With HSE06+D3, we obtain for Sc2TiSb2S8 in C2/m a calculated minimum direct band gap of 1.62 eV, a calculated band-gap energy (incl. SOC) of 1.51 eV, a theoretical density of 3.55 g/cm³ and an energy relative to the most stable decomposition products of 62 meV per atom. With DFT-HSE06, we obtain for ReCd4Na5O10 in C2/m a calculated minimum direct band gap of 2.47 eV and a calculated band-gap energy (incl. SOC) of 2.30 eV. With DFT-HSE06, we obtain for chair graphane (CH) a calculated minimum direct band gap of 4.50 eV. Calculations on Cr2MgS4 in C2/m with r²SCAN+rVV10 yield a calculated minimum direct band gap of 1.97 eV. With DFT-HSE06, we obtain for MoLi3O5 in R-3m a calculated minimum direct band gap of 3.53 eV. With DFT-HSE06, we obtain for CaAgF4 in I4/mcm a calculated minimum direct band gap of 3.23 eV, a theoretical density of 4.45 g/cm³ and an energy relative to the most stable decomposition products of -15 meV per atom. Calculations on MgLiCsH4 in P2_1/m with DFT-r2SCAN yield a calculated minimum direct band gap of 4.08 eV. Calculations on Ni2CuO4 in C2/c with DFT-HSE06 yield a calculated minimum direct band gap of 1.80 eV, a theoretical density of 5.76 g/cm³ and an energy relative to the most stable decomposition products of 116 meV per atom.